DFT results

DLPNO-CCSD(T)/CBS//B3LYP-D4 plus ωB97M-V/SMD solvation predicts that the aqueous cleavage of the Si-Si bond of SiH(OH)2-SiH3 (a cluster model of silicon) by HF2⁻ (3 further explicit waters, etchant at 1 mol/L, associative path) (remark: this method missed its lab check) has a G(product complex) − G(separated reactants) at 25 °C of -109.2 kJ/mol. scalar-relativistic r²SCAN predicts that an isolated pair of neutral S and Sc atoms (lowest electronic state found, spin-unrestricted) has a net number of unpaired spins at a separation of 0.15 Å of 1, a net number of unpaired spins at a separation of 0.2 Å of 1, a net number of unpaired spins at a separation of 0.25 Å of 1, a net number of unpaired spins at a separation of 0.3 Å of 3, a net number of unpaired spins at a separation of 0.35 Å of 3 and a net number of unpaired spins at a separation of 0.4 Å of 1.